First-principles data

Within HSE06, ZrSnS3Se in P3m1, trigonal (in the WSnS3Se lattice) (remark: doubtful: the step to a band edge, which was taken from another method's bands, may not hold here) is found to have a calculated energy gap of 0.41 eV. LaFeS3 in Pm-3m, cubic was studied in PBEsol, where its magnetic moment equals 0.51 μB/atom.